First-principles data

formula	space group	functional	total magnetic moment per atom [μ_B/atom]
monoclinic Ba5Si8O21	C2/c	r²SCAN	0.0